{"formula": "Ru6Pt", "sg": "R-3m", "case": "(11-20) surface, 6.7 Å film", "xc": "HSE06 hybrid DFT", "workfunction [eV]": 4.5}
{"formula": "ZrTiSn", "sg": "I4/mmm", "case": "(100) surface, 4.0 Å film", "xc": "DFT (PBEsol)", "remark": "doubtful", "magnetization M [Bohr magnetons per atom]": 0.3}
{"formula": "SnPt₃Se₈", "sg": "P-3m1, no. 164", "xc": "r²SCAN+D3(BJ)", "unit-cell parameter a [Å]": 3.750, "unit-cell parameter c [Å]": 21.96}
{"formula": "Ti₂ZnO (110) surface", "sg": "Cmcm, no. 63", "case": "8.7 Å thick layer", "xc": "HSE12s", "remark": "doubtful: it includes the strain energy of another functional's geometry", "E_surf [J/m²]": 1.8}
{"formula": "CdSnSb₂", "case": "(110)-oriented film, thickness of about 14 Å, with substitution of the outermost Sb by As", "xc": "DFT (PBEsol)", "ionization potential [eV]": 4.6}
{"formula": "Ti2C", "case": "(100) film, about 10 Å thick, with Ta for the outermost Ti", "xc": "HISS", "DOS near E_F (about ±0.2 eV) [states/eV per atom]": 0.362}
{"formula": "V₈Ni", "sg": "I4/mmm, no. 139", "xc": "DFT (PBEsol)", "volume [Å³ per atom]": 13}
{"formula": "Ni₂CuAl", "sg": "I4/mmm, no. 139", "xc": "r2SCAN meta-GGA", "unit-cell parameter a [Å]": 3.734, "unit-cell parameter c [Å]": 6.454, "calculated density [g/cm^3]": 7.673, "avg. NN distance r_NN [Å]": 2.468, "shortest interatomic distance [Å]": 2.468}